Computed values

At the LAK on r2SCAN geometries level, an O atom (bonded to 2 Ga and 1 Zn; 2.74 Å from the defect) at interstitial H (charge -1; as a hydroxyl; nearest metals Ga at 2.3 Å, In at 2.6 Å, Zn at 3.0 Å, Ga at 3.1 Å and In at 3.1 Å) in low-density amorphous InGaZnO4 (4.75 g/cm³) (remark: such values missed their lab check; a learned potential made the glass; metals trap two of the electrons, and in HSE06 such forms are almost never as stable as charge +1) shows a quadrupole coupling C_Q of ¹⁷O of 4.69 MHz.

At the r2SCAN+rVV10 level, the reaction hexyne → C6H10* (in which the surface's Si-N bond parts; hexyne = 3-hexyne) on amorphous Si3N4 film surface with NH2 and NH site densities of 4.3 and 4.3 nm⁻², respectively (1.16 nm² cell) (remark: one patch of a glass that a learned potential made; the reference surface relaxed to a lower form; the slab has a lower form; the surface rearranged as it relaxed) shows a Bader charge of the reacting Si atom at the transition state of 3.12 e and a Bader charge of the reacting N atom at the transition state of -1.83 e.

At the r2SCAN+rVV10 level, the reaction La(OCH3)* + CH3OH(g) → La(OCH3)2* + H* (on O) at a top La atom (originally bonded to 6 O) on clean hexagonal La2O3(0001) surface (1.20 nm² cell) (remark: not checked against measurements) shows a reaction energy of the ligand's uptake of -1.41 eV.

At the r2SCAN+rVV10 level, Ag adatom on a free-standing 1T-HfSe2 monolayer with a nearest-neighbour Se divacancy across the layer, one vacancy in the top and one in the bottom face (at the transition state for passing through) shows a distance from the sheet's mid-plane of 0.04 Å, a Bader charge of Ag of -0.55 e, a shortest Ag-Hf distance of 2.64 Å, a shortest Ag-Se distance of 2.75 Å and a deformation energy of the sheet of 0.39 eV.

According to ωB97M-V//r2SCAN+rVV10, 3-hexyne adsorbed on amorphous Al2O3 with 7.2 OH per nm² (coverage 0.45 per nm², intact) (remark: not checked against measurements; one small patch, and a learned potential made the glass; the surface is metastable, as it has a lower form; a bond of the surface opens) has an adsorption energy (negative if bound) of -0.91 eV.

At the scalar-relativistic r2SCAN level, the isolated neutral Xe–Hg diatomic system (lowest electronic state found) shows an energy of the next electron configuration found above the lowest (0.45 Å apart) of 0.42 eV, an energy of the next electron configuration found above the lowest (0.5 Å apart) of 0.01 eV, an energy of the next electron configuration found above the lowest (0.6 Å apart) of 0.91 eV, an energy of the next electron configuration found above the lowest (0.7 Å apart) of 0.27 eV, an energy of the next electron configuration found above the lowest (0.8 Å apart) of 0.45 eV and an energy of the next electron configuration found above the lowest (0.9 Å apart) of 0.55 eV.

At the HSE06-D3(BJ)//r2SCAN+rVV10 level, the reaction BH2* → BH* + H* (decomposition of an adsorbed fragment; the group's H moves to a surface Ge atom that is three or more bonds from its site, and its B atom bonds to a surface Ge atom that is two bonds from its site) at the two atoms of one dimer (Ge-BH2 and Ge-H) on clean Ge(001)-(2×1) apart from the reaction site (2.56 nm² cell) (remark: r2SCAN+rVV10 missed its lab check on barriers; a state with two lone dangling bonds may have a lower, spin-polarized form; the surface rearranged as it relaxed) shows an activation barrier of 2.14 eV and a reverse barrier of 1.47 eV.

According to r2SCAN on r2SCAN+rVV10 geometries, an F atom (bonded to Si of the surface) of reacted SiF2 (split into FSi (on Ni and Si) and F (on Si)) on bare NiSi(010), in the setting Pnma, whose b is the shortest axis (coverage 0.89 per nm²) (remark: the thin slab distorts; the surface is metastable, as it has a lower form; other products may be lower) has a Bader charge of F (ground state) of -0.87 e, a Bader charge of F (with the core hole, counting its charge) of -0.09 e and an adsorbate's gain of Bader electrons with the core hole (which overstates the charge transfer) of 0.31.

At the r2SCAN meta-GGA level, 4H-SiC (P63mc) at a substitutional P doping level of 3.8×10²⁰/cm³ (0.781% of Si lattice sites) (periodic array of neutral dopants, site beside 4 C (quasi-cubic), at the undoped r2SCAN lattice, site symmetry 3m, no spin-orbit coupling) (remark: the same calculation in HSE06 missed its lab check; another form is close in energy, and other methods may prefer it) shows a calculated change in the band gap on doping (between the host-like band edges) of -0.018 eV.

According to RPBE//rev-vdW-DF2, the elementary step MoO2(C2H5)Br* + * → MoO2(C2H4)Br* + H* on Mo(110) (remark: this method puts whole depositions too far uphill) has a reaction energy (each species adsorbed separately) of -0.31 eV.

At the r2SCAN-D4//ωB97X-D3(BJ) level, the gas-phase DEA reaction SnFCl + e⁻ → SnF⁻ + Cl (remark: not checked against measurements) shows a thermochemical threshold energy at 0 K of 2.87 eV.

According to r2SCAN+rVV10, the reaction B-C + HF → B-F + H-C of one molecule with one B-C bond in amorphous SiBCN with 8% H (modelled as Si28B24N54C8H10) (at one 1.61 Å bond picked as typical, with the attacked B bonded to 2 N and 1 C, and the leaving C to 1 B and 3 Si at angles of 102°, 110° and 132° to the bond) (remark: barely checked against measurements; the glass is a bond-switching model; this glass's gap and easiest reactions may be those of defects; probably about 0.2 eV too low, to judge by coupled cluster on molecules) has a transition-state energy (relative to the free gas and the empty glass) of 1.27 eV and an activation barrier (from the molecule's lowest state beside the bond) of 2.00 eV.